Zn diffusion along the Σ5 (310)[001] symmetric tilt grain boundary in fcc Cu by r²SCAN (remark: this method missed its lab check; may depend on the cell's width) => Zn interstitial(cy) migration barrier along [1-30] 0.78 eV